Computed values

Formula & Symmetry & Case & Theory & Remark & Result \\
\hline
ZrSe$_{3}$ (zirconium selenide) & P2$_{1}$/m & W$_\text{Zr}$, 1/12 substitution & rVV10 & - & density of states within about 0.4 eV of the Fermi energy 0.193 states/eV per atom \\
intermetallic TiAu$_{2}$Sn & P4/mmm & neutral Sn$_\text{Au}$, 32-atom host supercell & PBEsol & - & density of states within about 0.4 eV of the Fermi energy 0.627 states/eV per atom \\
Fe$_{7}$Al$_{4}$Ge$_{6}$ (iron aluminum germanide) & Im$\bar{3}$m & Hg$_\text{Al}$, 1/8 substitution & BEEF-vdW & - & density of states within about 0.4 eV of the Fermi energy 0.576 states/eV per atom; spin polarisation of the electronic states near the Fermi level -57.84 %; total spin magnetic moment of the cell 17.96 μ_B; largest single-site spin moment (m$_{max}$) 1.730 μ_B \\
Ti$_{2}$VC$_{3}$ (titanium vanadium carbide) & I4/mmm & N$_\text{C}$ (next to 5 Ti and 1 V), 16.7% N doping & BEEF-vdW & - & density of states within about 0.4 eV of the Fermi energy 0.421 states/eV per atom \\
Ba$_{2}$La$_{2}$Si$_{3}$Ge & Cm & - & r2SCAN & - & density of states within about 0.4 eV of the Fermi energy 0.650 states/eV per atom; mixing energy relative to BaLaSi$_{2}$ and BaLaGe$_{2}$ in the Cmcm structure 3.638 meV per atom \\
La$_{2}$PdSi$_{3}$ (lanthanum palladium silicide) & Fmmm & Ca$_\text{La}$ (next to 4 Pd and 8 Si), 1/8 substitution & HSE06 & - & density of states within about 0.4 eV of the Fermi energy 0.346 states/eV per atom \\
Ga$_{4}$AlAsSb$_{4}$ & R3m & Ge$_\text{Ga}$ (site 4 of 4), 25% Ge doping & LDA & - & density of states within about 0.4 eV of the Fermi energy 0.204 states/eV per atom \\
intermetallic Ta$_{2}$Nb$_{5}$ & C2/m & - & HSE12s & - & density of states within about 0.4 eV of the Fermi energy 1.145 states/eV per atom \\
Ba$_{2}$MgSbO$_{6}$ & Fm$\bar{3}$m & Bi$_\text{Sb}$, 1/4 substitution & PBEsol & - & density of states within about 0.4 eV of the Fermi energy 0.655 states/eV per atom \\
D019 TiAl$_{3}$ & - & neutral Ti$_\text{Al}$, 48-atom host supercell & r2SCAN & - & density of states within about 0.4 eV of the Fermi energy 0.526 states/eV per atom \\
Y5Rh2Pd & Fmmm & - & MVS & - & density of states within about 0.4 eV of the Fermi energy 0.812 states/eV per atom \\
intermetallic PtAuGa$_{2}$ & Pmc2$_{1}$ & - & optB86b-vdW & - & density of states within about 0.4 eV of the Fermi energy 0.281 states/eV per atom \\
Sr2MgAg3Bi4 & P-4m2 & neutral Ag vacancy (4-fold site), 30-atom cell & PBEsol & - & density of states within about 0.4 eV of the Fermi energy 0.186 states/eV per atom \\
Ag$_{4}$BiSb (silver bismuth antimonide) & F$\bar{4}$3m & - & r2SCAN & - & density of states within about 0.4 eV of the Fermi energy 0.363 states/eV per atom \\
CaLa$_{3}$Te$_{4}$ (calcium lanthanum telluride) & Cmmm & neutral V$_\text{Ca}$, 32-atom host supercell & r2SCAN+SOC & - & density of states within about 0.4 eV of the Fermi energy 0.556 states/eV per atom \\
Ti2WSi2 & P4/mbm & neutral W vacancy, 30-atom cell & r2SCAN & - & density of states within about 0.4 eV of the Fermi energy 0.466 states/eV per atom \\
intermetallic Ti$_{4}$MoAl$_{3}$ & P4/mmm & Hg$_\text{Al}$ (site 2 of 3), 1/12 substitution & LDA & - & density of states within about 0.4 eV of the Fermi energy 0.863 states/eV per atom \\
ordered Mo$_{0.5}$W$_{1.5}$O$_{3}$ & R3 & - & PBEsol & - & density of states within about 0.4 eV of the Fermi energy 0.133 states/eV per atom; mixing energy relative to Mo$_{2}$O$_{3}$ and W$_{2}$O$_{3}$ in the R$\bar{3}$c structure -5.959 meV per atom \\
Nb2W2S7Te & P3m1 & Sb substituting for Nb (3-fold site), 25% Sb & r2SCAN+D3(BJ) & - & density of states within about 0.4 eV of the Fermi energy 0.367 states/eV per atom \\
intermetallic IrSn$_{2}$ & Fm$\bar{3}$m & - & LDA & - & density of states within about 0.4 eV of the Fermi energy 0.420 states/eV per atom \\
intermetallic Sc$_{3}$Ni$_{2}$Ga & P4/mmm & Co$_\text{Ni}$, 1/8 substitution & r2SCAN+rVV10 & - & density of states within about 0.4 eV of the Fermi energy 0.616 states/eV per atom \\
CsMnAs & P4/nmm & Sb substituting for Mn, 1 in 8 & HSE06 & doubtful: the cell's symmetry or starting geometry may have kept it from a lower structure & density of states within about 0.4 eV of the Fermi energy 0.192 states/eV per atom; spin polarisation of the electronic states near the Fermi level -13.13 %; total spin magnetic moment of the cell 5.481 μ_B \\
Hg$_{2}$PoTe & P4/mmm & Sn$_\text{Po}$, 1/8 substitution & r2SCAN & - & density of states within about 0.4 eV of the Fermi energy 0.525 states/eV per atom \\
YPdAs$_{2}$ (yttrium palladium arsenide) & C2/m & - & HSEsol & - & density of states within about 0.4 eV of the Fermi energy 0.506 states/eV per atom \\